{"compound": "Ca3Fe2PbO9", "space_group": "P-3m1, no. 164", "method": "DFT (LDA)", "electronic density of states near the Fermi level (within about 0.4 eV) [states/eV per atom]": 0.297, "near-E_F spin polarization [%]": -68.06, "largest single-site spin moment (m_max) [Bohr magnetons]": 2.200}
{"compound": "BaPb3-type yttrium trialuminide", "method": "MS-B86bl", "electronic density of states near the Fermi level (within about 0.4 eV) [states/eV per atom]": 0.337}
{"compound": "HfZrSi", "space_group": "Ima2, no. 46", "method": "hybrid DFT (HSE06)", "electronic density of states near the Fermi level (within about 0.4 eV) [states/eV per atom]": 0.298, "highest Gamma-point phonon wavenumber of the calculated cell [1/cm]": 341.7, "energy relative to the composition-weighted average of Hf2Si and Zr2Si in their I4/mcm forms [meV atom⁻¹]": 0.630}
{"compound": "B20 PtAl", "space_group": "P213", "method": "DFT-PBEsol", "electronic density of states near the Fermi level (within about 0.4 eV) [states/eV per atom]": 0.233}
{"compound": "titanium triselenide (TiSe3)", "space_group": "P21/m, no. 11", "method": "GFN1-xTB (tight binding)", "remark": "doubtful", "electronic density of states near the Fermi level (within about 0.4 eV) [states/eV per atom]": 0.536, "highest Gamma-point phonon wavenumber of the calculated cell [1/cm]": 286.9}
{"compound": "Hf2Ti3VIn2C2", "space_group": "Fmmm, no. 69", "method": "DFT (r2SCAN)", "electronic density of states near the Fermi level (within about 0.4 eV) [states/eV per atom]": 0.727, "highest Gamma-point phonon wavenumber of the calculated cell [1/cm]": 638.5}
{"compound": "Hf2SiAsTe2", "space_group": "P-4m2, no. 115", "method": "r2SCAN+D3(BJ)", "electronic density of states near the Fermi level (within about 0.4 eV) [states/eV per atom]": 0.223}
{"compound": "ordered Au5Sn0.5Ge0.5", "space_group": "P-1, no. 2", "method": "DFT-PBEsol", "electronic density of states near the Fermi level (within about 0.4 eV) [states/eV per atom]": 0.325, "highest Gamma-point phonon wavenumber of the calculated cell [1/cm]": 136.7, "energy relative to the composition-weighted average of Au5Ge and Au5Sn in their C2/m forms [meV atom⁻¹]": -0.386}
{"compound": "ordered ZrTe0.5Se0.5", "space_group": "Imma, no. 74", "method": "HSE06+D3(BJ)", "electronic density of states near the Fermi level (within about 0.4 eV) [states/eV per atom]": 0.431, "highest Gamma-point phonon wavenumber of the calculated cell [1/cm]": 242.9, "energy relative to the composition-weighted average of ZrTe and ZrSe in their P4/nmm forms [meV atom⁻¹]": 45.03}
{"compound": "CaLaRu4P4", "space_group": "Cmmm, no. 65", "method": "r2SCAN+SOC", "electronic density of states near the Fermi level (within about 0.4 eV) [states/eV per atom]": 0.374, "energy relative to the composition-weighted average of CaRu2P2 and LaRu2P2 in their I4/mmm forms [meV atom⁻¹]": 6.411}
{"compound": "WTi2C2Si", "space_group": "P63/mmc, no. 194", "method": "hybrid DFT (HSE06)", "electronic density of states near the Fermi level (within about 0.4 eV) [states/eV per atom]": 0.369, "arithmetic mean of the Voigt and Reuss shear moduli [GPa]": 138.8, "E_VRH [GPa]": 346.4, "elastic stiffness coefficient c11 [GPa]": 386.4, "elastic stiffness coefficient c12 [GPa]": 132.2, "elastic stiffness coefficient c13 [GPa]": 164.8}
{"compound": "L12 Cu3Al", "method": "WC", "electronic density of states near the Fermi level (within about 0.4 eV) [states/eV per atom]": 0.298}
{"compound": "FeRuCuAl3", "space_group": "I4/mmm, no. 139", "method": "hybrid DFT (HSE06)", "electronic density of states near the Fermi level (within about 0.4 eV) [states/eV per atom]": 0.241}
{"compound": "CrCoNi3", "space_group": "Cm", "method": "HSE12s", "electronic density of states near the Fermi level (within about 0.4 eV) [states/eV per atom]": 0.335, "near-E_F spin polarization [%]": -16.95, "largest single-site spin moment (m_max) [Bohr magnetons]": 3.978}
{"compound": "Pt3S8", "space_group": "R-3", "method": "DFT-PBEsol", "electronic density of states near the Fermi level (within about 0.4 eV) [states/eV per atom]": 0.502}
{"compound": "Re2NiSn3", "space_group": "Cmmm, no. 65", "method": "DFT (LDA)", "electronic density of states near the Fermi level (within about 0.4 eV) [states/eV per atom]": 0.571}